Calculated properties

We ran DFT-PBE on SSeTeZn3 (P3m1, trigonal) and found that its a-axis length is 4.097 Å, its c lattice constant is 10.04 Å, its density ρ is 4.947 g cm⁻³, its mean NN distance is 2.456 Å, its minimum first-shell distance around Zn is 2.347 Å and its longest Zn–X distance (X = first-shell neighbor) is 2.660 Å.

When AsBi4IO4 (C2/m, monoclinic) (uniaxially strained by +1.5% along [001]) is calculated with DFT-r2SCAN, the a-axis length is 13.00 Å, the b lattice parameter is 3.902 Å, the c lattice constant is 8.378 Å, the density ρ is 8.904 g cm⁻³, the mean NN distance is 2.419 Å and the minimum first-shell distance around Bi is 2.192 Å.

When La2LuO6Y (Pm, monoclinic) is calculated with DFT-PBE, the a-axis length is 5.960 Å, the b lattice parameter is 3.784 Å, the c lattice constant is 6.652 Å, the density ρ is 7.060 g cm⁻³, the mean NN distance is 2.276 Å and the β (conventional cell) is 90.73 degrees.

When CGa2O (P3m1, trigonal) (uniaxially strained by -1% along [11-20]) is calculated with DFT-PBEsol, the a-axis length is 3.304 Å, the c lattice constant is 5.237 Å, the density ρ is 5.658 g cm⁻³, the mean NN distance is 1.965 Å, the minimum first-shell distance around O is 2.036 Å and the longest O–X distance (X = first-shell neighbor) is 2.114 Å.

When Ga3N2P (P3m1) (-2% biaxial strain in the (0001) plane) is calculated with DFT-PBEsol, the a-axis length is 3.318 Å, the c lattice constant is 17.05 Å, the density ρ is 5.477 g cm⁻³, the mean NN distance is 2.025 Å, the minimum first-shell distance around N is 1.941 Å and the longest N–X distance (X = first-shell neighbor) is 2.006 Å.

We ran DFT-PBEsol on CdMgO3Zn (P3m1, trigonal) (-3% biaxial strain parallel to (0001)) and found that its a-axis length is 3.006 Å, its c lattice constant is 7.879 Å, its density ρ is 6.735 g cm⁻³, its mean NN distance is 2.137 Å, its minimum first-shell distance around Mg is 2.086 Å and its longest Mg–X distance (X = first-shell neighbor) is 2.102 Å.

We ran DFT-r2SCAN on ordered Ge0.5Si0.5O2 (P21, monoclinic) (under 8 GPa pressure) and found that its a-axis length is 4.437 Å, its b lattice parameter is 7.839 Å, its c lattice constant is 4.831 Å, its density ρ is 3.644 g cm⁻³, its mean NN distance is 1.622 Å and its minimum first-shell distance around Si is 1.590 Å.

We ran DFT-PBEsol on Co4MnNi3 (P-4m2, tetragonal) and found that its a-axis length is 3.506 Å, its c lattice constant is 6.904 Å, its density ρ is 9.135 g cm⁻³ and its mean NN distance is 2.433 Å.

When ordered Zr1.5Ti0.5N (Pm, monoclinic) (+1.2% biaxial strain parallel to (010)) is calculated with DFT-PBEsol, the a-axis length is 5.341 Å, the b lattice parameter is 3.192 Å, the c lattice constant is 10.61 Å, the density ρ is 6.419 g cm⁻³, the mean NN distance is 2.186 Å and the minimum first-shell distance around Ti is 2.090 Å.

We ran DFT-PBEsol on ordered Ge0.75Si0.25 (P3m1, trigonal) and found that its a-axis length is 3.960 Å, its c lattice constant is 6.527 Å, its density ρ is 4.609 g cm⁻³, its mean NN distance is 2.423 Å, its minimum first-shell distance around Si is 2.417 Å and its longest Si–X distance (X = first-shell neighbor) is 2.418 Å.

When Cd2Te3Zn (Cm, monoclinic) (uniaxially strained by -0.5% along [001]) is calculated with DFT-PBE, the a-axis length is 23.76 Å, the b lattice parameter is 4.586 Å, the c lattice constant is 7.897 Å, the density ρ is 5.500 g cm⁻³, the mean NN distance is 2.753 Å and the minimum first-shell distance around Zn is 2.683 Å.

Experimentally, SiC (R3m) has a = 3.08, c = 129 Å (51R) and a density of 3.218 g/cm³ (51R, 300 K). We ran DFT-PBE on 51R-silicon carbide (R3m, rhombohedral) and found that its a-axis length is 3.095 Å, its c lattice constant is 129.1 Å, its density ρ is 3.172 g cm⁻³, its mean NN distance is 1.895 Å and its d_min(Si–any atom) is 1.894 Å.

We ran DFT-PBE on ordered LiTa0.5Nb0.5O3 (R3, rhombohedral) (+3% biaxial strain parallel to (0001)) and found that its a-axis length is 5.407 Å, its c lattice constant is 14.36 Å, its density ρ is 5.255 g cm⁻³, its mean NN distance is 1.988 Å, its minimum first-shell distance around Nb is 1.914 Å and its longest Nb–X distance (X = first-shell neighbor) is 2.161 Å.

We ran PBE+D3(BJ) on VSnSe4 (P-3m1) (+1.5% uniaxial strain along [11-20]) and found that its a-axis length is 3.648 Å, its c lattice constant is 11.59 Å, its density ρ is 5.980 g cm⁻³, its mean NN distance is 2.607 Å, its minimum first-shell distance around Sn is 2.679 Å and its longest Sn–X distance (X = first-shell neighbor) is 2.689 Å.

We ran DFT-r2SCAN on ordered PbZr0.5Ti0.5O3 (R3m, rhombohedral) (+1% biaxial strain parallel to (0001)) and found that its a-axis length is 5.792 Å, its c lattice constant is 14.15 Å, its density ρ is 7.870 g cm⁻³, its mean NN distance is 2.055 Å, its minimum first-shell distance around Ti is 1.893 Å and its longest Ti–X distance (X = first-shell neighbor) is 2.102 Å.

We ran DFT-PBEsol on AsBrV (Cmmm, orthorhombic) and found that its a-axis length is 8.578 Å, its b lattice parameter is 8.954 Å, its c lattice constant is 3.236 Å, its density ρ is 5.498 g cm⁻³, its mean NN distance is 2.441 Å and its minimum first-shell distance around Br is 2.469 Å.

We ran DFT-PBE on BiSbSe3 (Immm) and found that its a-axis length is 4.133 Å, its b lattice parameter is 6.027 Å, its c lattice constant is 22.26 Å, its density ρ is 6.801 g cm⁻³ and its mean NN distance is 2.905 Å.

Experimentally, unstrained PtS2 (Cd(OH)2 type, P-3m1) has a = 3.543, c = 5.039 Å (293 K, X-ray powder diffraction). Experimentally, unstrained PtS2 (P-3m1) has a density of 7.66 g/cm³ (298 K). When PtS2 (platinum disulfide) (P-3m1, trigonal) (+0.8% biaxial strain parallel to (0001)) is calculated with PBE+D3(BJ), the a-axis length is 3.613 Å, the c lattice constant is 4.603 Å, the density ρ is 8.274 g cm⁻³, the mean NN distance is 2.401 Å, the minimum first-shell distance around Pt is 2.401 Å and the longest Pt–X distance (X = first-shell neighbor) is 2.401 Å.

When ordered Hf0.2Ti0.8N (C2/m, monoclinic) is calculated with DFT-PBEsol, the a-axis length is 10.01 Å, the b lattice parameter is 3.026 Å, the c lattice constant is 7.400 Å, the density ρ is 7.477 g cm⁻³, the mean NN distance is 2.085 Å and the β (conventional cell) is 119.4 degrees.

When Fe4SrZr (F-43m, cubic) is calculated with DFT-PBE, the a-axis length is 7.310 Å, the density ρ is 6.839 g cm⁻³, the mean NN distance is 2.725 Å, the minimum first-shell distance around Sr is 3.032 Å and the longest Sr–X distance (X = first-shell neighbor) is 3.165 Å.

We ran DFT-r2SCAN on Mg3GaAlO6 (R3m) (+1.5% uniaxial strain along [0001]) and found that its a-axis length is 3.167 Å, its c lattice constant is 41.32 Å, its density ρ is 3.687 g cm⁻³, its mean NN distance is 1.940 Å, its minimum first-shell distance around Al is 2.046 Å and its longest Al–X distance (X = first-shell neighbor) is 2.047 Å.

When Cu3Ni3Sn2 (R-3m, rhombohedral) is calculated with DFT-PBE, the a-axis length is 4.249 Å, the c lattice constant is 21.09 Å, the density ρ is 9.128 g cm⁻³ and the mean NN distance is 2.590 Å.

We ran DFT-PBEsol on ordered InGa0.5Al0.5S3 (R3, rhombohedral) (R3-type order, 100% pairs of dissimilar atoms) and found that its a-axis length is 6.329 Å, its c lattice constant is 16.91 Å, its density ρ is 4.404 g cm⁻³ and its mean NN distance is 2.420 Å.

We ran DFT-r2SCAN on Ir2NiPtSi4 (Pm, monoclinic) and found that its a-axis length is 5.386 Å, its b lattice parameter is 3.475 Å, its c lattice constant is 5.980 Å, its density ρ is 11.13 g cm⁻³, its mean NN distance is 2.377 Å and its β (conventional cell) is 90.11 degrees.

We ran DFT-PBE on Bi2Ge2STe4 (Cm, monoclinic) and found that its a-axis length is 13.47 Å, its b lattice parameter is 6.176 Å, its c lattice constant is 9.694 Å, its density ρ is 6.317 g cm⁻³, its mean NN distance is 2.791 Å and its β (conventional cell) is 133.9 degrees.

When Rh2Th (Ni2In type, P63/mmc) at ambient pressure is measured, a = 4.629, c = 5.849 Å. We ran DFT-r2SCAN on Rh2Th (P63/mmc, hexagonal) (under 3 GPa pressure) and found that its a-axis length is 4.678 Å, its c lattice constant is 5.881 Å, its density ρ is 13.04 g cm⁻³, its mean NN distance is 2.781 Å, its minimum first-shell distance around Rh is 2.701 Å and its longest Rh–X distance (X = first-shell neighbor) is 3.075 Å.

When Al5AuW2 (P4/mmm, tetragonal) is calculated with DFT-PBE, the a-axis length is 3.895 Å, the c lattice constant is 8.293 Å, the density ρ is 9.235 g cm⁻³, the mean NN distance is 2.754 Å, the minimum first-shell distance around Au is 2.754 Å and the longest Au–X distance (X = first-shell neighbor) is 2.816 Å.

We ran DFT-PBEsol on Ag5AsInO6 (P312, trigonal) (+1% biaxial strain parallel to (0001)) and found that its a-axis length is 5.621 Å, its c lattice constant is 6.335 Å, its density ρ is 7.904 g cm⁻³, its mean NN distance is 2.057 Å, its minimum first-shell distance around In is 2.195 Å and its longest In–X distance (X = first-shell neighbor) is 2.195 Å.

When AsNb3P2 (Cm, monoclinic) (+2% biaxial strain parallel to (010)) is calculated with DFT-r2SCAN, the a-axis length is 12.28 Å, the b lattice parameter is 3.332 Å, the c lattice constant is 10.29 Å, the density ρ is 6.827 g cm⁻³, the mean NN distance is 2.570 Å and the minimum first-shell distance around P is 2.547 Å.

We ran PBE+D3(BJ) on MoS4Sn (P21/m, monoclinic) (-1% biaxial strain parallel to (001)) and found that its a-axis length is 5.962 Å, its b lattice parameter is 3.402 Å, its c lattice constant is 11.75 Å, its density ρ is 4.839 g cm⁻³, its mean NN distance is 2.474 Å and its minimum first-shell distance around Mo is 2.402 Å.

When Ge6Si5Sn (P3m1, trigonal) is calculated with DFT-r2SCAN, the a-axis length is 3.967 Å, the c lattice constant is 19.74 Å, the density ρ is 4.290 g cm⁻³ and the mean NN distance is 2.423 Å.

When Pt5NiGe3Si (Amm2) (-2% uniaxial strain along [100]) is calculated with DFT-PBEsol, the a-axis length is 7.217 Å, the b lattice parameter is 3.497 Å, the c lattice constant is 12.04 Å, the density ρ is 13.99 g cm⁻³, the mean NN distance is 2.454 Å and the minimum first-shell distance around Ge is 2.453 Å.